| compound | symmetry | functional | formation energy per atom [eV atom⁻¹] |
|---|---|---|---|
| CoCuGa2 | I-4m2 | HSE06 | 0.00 |
| BiAg2Ni3 | #187 | PBEsol | 0.23 |